First-principles data

[PBEsol+DMFT] AsRhSe (P213): largest long-lived d-shell local moment in the paramagnetic state = 0.000 Bohr magnetons, maximum instantaneous local moment of a d shell = 1.176 Bohr magnetons
[PBEsol+DMFT] rutile O2V (P42/mnm): largest long-lived d-shell local moment in the paramagnetic state = 0.652 Bohr magnetons, maximum instantaneous local moment of a d shell = 1.573 Bohr magnetons, quasiparticle mass renormalization = 2.030
[PBEsol+DMFT] Hf2MnPd9 (P4/mmm): largest long-lived d-shell local moment in the paramagnetic state = 4.154 Bohr magnetons, maximum instantaneous local moment of a d shell = 4.225 Bohr magnetons
[PBEsol+DMFT] MoTe6V2 (C2/m), two-dimensional structure, 1 monolayer: largest long-lived d-shell local moment in the paramagnetic state = 0.277 Bohr magnetons, maximum instantaneous local moment of a d shell = 1.924 Bohr magnetons, quasiparticle mass renormalization = 1.256
[PBEsol+DMFT] orthorhombic NiO3Y, Cr at the Y position, site fraction 1/8: largest long-lived d-shell local moment in the paramagnetic state = 2.931 Bohr magnetons, maximum instantaneous local moment of a d shell = 3.098 Bohr magnetons
[PBEsol+DMFT] beta-Ge2Mo (I4/mmm): largest long-lived d-shell local moment in the paramagnetic state = 0.054 Bohr magnetons, maximum instantaneous local moment of a d shell = 1.713 Bohr magnetons
[PBEsol+DMFT] FeIn7Se8 (P3m1), small pair separation: largest long-lived d-shell local moment in the paramagnetic state = 3.801 Bohr magnetons, maximum instantaneous local moment of a d shell = 3.840 Bohr magnetons
[PBEsol+DMFT] Cl6Cs2MgMn (I4/mmm): largest long-lived d-shell local moment in the paramagnetic state = 4.876 Bohr magnetons, maximum instantaneous local moment of a d shell = 4.888 Bohr magnetons
[PBEsol+DMFT] CrFe2V (F-43m), W at the Cr position, site fraction 1/8: largest long-lived d-shell local moment in the paramagnetic state = 1.395 Bohr magnetons, maximum instantaneous local moment of a d shell = 2.159 Bohr magnetons
[PBEsol+DMFT] D019 Fe3Ga, Ag at the Fe position, Ag doping level: 16.7%: largest long-lived d-shell local moment in the paramagnetic state = 1.833 Bohr magnetons, maximum instantaneous local moment of a d shell = 2.353 Bohr magnetons
[PBEsol+DMFT] Mg2MnRh3 (P4/mmm), Zn substituting for Mg, 1 in 8: largest long-lived d-shell local moment in the paramagnetic state = 3.749 Bohr magnetons, maximum instantaneous local moment of a d shell = 3.888 Bohr magnetons
[PBEsol+DMFT] AgTiZr, (100)-oriented slab, thickness of about 9 Å, with substitution of the outermost Ag by Li: largest long-lived d-shell local moment in the paramagnetic state = 1.000 Bohr magnetons, maximum instantaneous local moment of a d shell = 1.882 Bohr magnetons, quasiparticle mass renormalization = 1.464